First-principles data

With DFT (r2SCAN), we obtain for the (20-1) surface of Zr2NiSi [P21/m] (no spin) a work function of 3.7 eV. Calculations on Mo3B [Cmcm] with G0W0 from r2SCAN yield a lifetime of electrons at 2 eV by G0W0 of 8.3 fs, an inelastic mean free path of electrons at 2 eV by G0W0 of 2.71 nm, an inelastic mean free path of electrons at 5 eV by G0W0 of 0.9 nm, a lifetime of holes at 2 eV by G0W0 of 8.0 fs and an inelastic mean free path of holes at 2 eV by G0W0 of 2.1 nm. Calculations on Sr6Y3Cu8FeO22 [P2/m] with r2SCAN+U yield a bulk modulus of 141 GPa. Calculations on Ba2(CN2)F2 [P-3m1] with DFT (r2SCAN) yield a volume of 20 Å³ per atom. Calculations on YTe2(111) [P4/nmm] with r2SCAN+rVV10 yield a surface energy of 0.5 J/m². Calculations on TaS2 (tantalum disulphide) [P63/mmc] with DFT (r2SCAN) yield a shear modulus of 25 GPa and a Young's modulus of 61 GPa. With DFT (r2SCAN), we obtain for AlSiP [R3m] a density of 2.33 g/cm³, an energy above competing phases of 61 meV/atom and a cohesive energy of 4.33 eV/atom. With DFT (r2SCAN), we obtain for HoPt4(011) [Imma] a work function of 5.2 eV.